Simulation summary

| formula | system | theory | remark | defect level (-1/-2) above EV of a-In2O3 [eV] |
|---|---|---|---|---|
| O vacancy with 2 N in place of 2 O beside it near the interface of amorphous HfO2 on amorphous In2O3 | a-In2O3 side of interface 1, d = 0.6 Å | DFT-HSE06 | one site in one model; one charge is only metastable; the glass itself may hold the carrier; this method missed its lab check | 2.77 |